Calculated properties

crystal; space group; system; functional; remark; average electron effective mass [m_e]
Sc2SeSF2; P21/m; 2:2 superlattice; PBEsol; -; 0.46
Cu2C2N2SeS; Pm; 1 + 1 superlattice; PBEsol+D3(BJ); -; 0.51
KNaCu2TeSe; P3m1; 1:1 superlattice; TASK; -; 0.18
Mg4ZnHgAs4; P3m1; 1 + 1 superlattice; EV93; doubtful: the gap is so narrow that the bands may be inverted; 0.20
BeMg2SSe2; Imm2; -; PBEsol; -; 0.24
Cs2KCu3AsP; R3m; -; PBEsol; doubtful; 0.67
ReSSe; F-43m; -; r2SCAN; -; 0.42
lithium metathioborate (LiBS2); I-42d; -; r²SCAN+D4; -; 0.41